Computed values

| crystal | space group | case | theory | remark | Hf-177 isotropic HFCC [MHz] | dipolar ¹⁷⁷Hf hyperfine coupling constant T (A∥ = a_iso + 2T) [MHz] |
|---|---|---|---|---|---|---|
| polar orthorhombic HfO2 | Pca21, orthorhombic | complex formed by a Sc-on-Hf substitution and a C-on-O substitution, charge 0, spin 1/2, on the O site with 3 Hf at a mean 2.10 Å, about C1 symmetry, nucleus: Hf with 7 O at 2.03 to 2.25 Å, 4.64 Å from the atom with the most spin | DD-PBE0 on HSE06 geometries | this charge is never the stable one; the electron may be partly the host's own; the isotropic part lacks core polarization | 10.8 | 0.57 |